Q: What does r²SCAN give for heavily Ge-doped InN (P6₃mc) at a doping level of 4.5×10²⁰ cm⁻³ (1.39% of In replaced) (periodically repeated neutral dopants, lattice constants fixed at the undoped r2SCAN values, no SOC) (remark: the same calculation in HSE06 missed its lab check)?
A: The Fermi energy referenced to the VBM is 1.308 eV, the blue shift of the absorption edge is 1.344 eV, the electron conductivity effective mass is 0.335 m_0 and the unscreened plasma energy ħω_p is 1.35 eV.

Q: What does r²SCAN give for heavily doped ZnTe (F-43m) with 3.12% substitution of Te by I ([I] = 5.6×10²⁰ cm⁻³) (neutral dopant repeated periodically, cell clamped at the dopant-free r2SCAN+rVV10 lattice, SO coupling ignored) (remark: the same calculation in HSE06 missed its lab check; the sampled k-points may miss some valleys)?
A: The Fermi energy referenced to the VBM is 2.439 eV, the blue shift of the absorption edge is 0.632 eV, the electron conductivity effective mass is 0.259 m_0 and the unscreened plasma energy ħω_p is 1.72 eV.

Q: What does r²SCAN give for BAs (F-43m) with Se on 1.56% of the As sites (5.7×10²⁰ cm⁻³) (periodic array of neutral dopants, at the undoped r2SCAN lattice, no spin-orbit coupling) (remark: the same calculation in HSE06 missed its lab check)?
A: The Fermi energy referenced to the VBM is 1.517 eV, the electron conductivity effective mass is 0.345 m_0 and the unscreened plasma energy ħω_p is 1.51 eV.

Task: estimate the LAK on r2SCAN geometries result for Hf-doped MgZnO₂ (Pmc2₁) with 3.12% of the Mg sites replaced by Hf (6.6×10²⁰ cm⁻³) (ordered alloy phase, periodic dopants in the neutral charge state, undoped r2SCAN lattice vectors, spin-orbit effects omitted) (remark: the same calculation in HSE06 missed its lab check; the Fermi level is uncertain).
Answer: Fermi energy referenced to the VBM 3.866 eV and blue shift of the absorption edge 1.022 eV

Q: What does HSE06 on r2SCAN geometries give for heavily doped AlP (F-43m) with 3.12% substitution of P by Se ([Se] = 7.6×10²⁰ cm⁻³) (periodically repeated neutral dopants, lattice constants fixed at the undoped r2SCAN values, no SOC) (remark: this method missed its lab check)?
A: The Fermi energy referenced to the VBM is 2.617 eV, the electron conductivity effective mass is 0.398 m_0 and the unscreened plasma energy ħω_p is 1.62 eV.

Task: estimate the LAK on r2SCAN geometries result for CdTe (F-43m) with I on 6.25% of the Te sites (9.0×10²⁰ cm⁻³) (periodic array of neutral dopants, at the undoped r2SCAN+rVV10 lattice, no spin-orbit coupling) (remark: the same calculation in HSE06 missed its lab check; the sampled k-points may miss some valleys).
Answer: Fermi energy referenced to the VBM 2.504 eV, blue shift of the absorption edge 1.204 eV, electron conductivity effective mass 0.369 m_0 and unscreened plasma energy ħω_p 1.84 eV

Q: What does r²SCAN give for InGaZnO4 (R3m) with Ti on 4% of the Zn sites (4.9×10²⁰ cm⁻³) (crystal with Ga and Zn in separate layers, periodic array of neutral dopants, at the undoped r2SCAN lattice, no spin-orbit coupling) (remark: the same calculation in HSE06 missed its lab check)?
A: The Fermi energy referenced to the VBM is 2.859 eV, the blue shift of the absorption edge is 1.116 eV, the electron conductivity effective mass is 0.425 m_0 and the unscreened plasma energy ħω_p is 1.78 eV.

Q: What does LAK on r2SCAN geometries give for heavily doped CdTe (F-43m) with 3.12% substitution of Te by Br ([Br] = 4.5×10²⁰ cm⁻³) (neutral dopant repeated periodically, cell clamped at the dopant-free r2SCAN+rVV10 lattice, SO coupling ignored) (remark: the same calculation in HSE06 missed its lab check; the Fermi level is uncertain; the sampled k-points may miss some valleys)?
A: The Fermi energy referenced to the VBM is 2.276 eV and the blue shift of the absorption edge is 0.978 eV.